Simulation summary

- CaS2Se2Sn3 [P4/mmm]: DFT (PBE) bulk modulus B0 52 GPa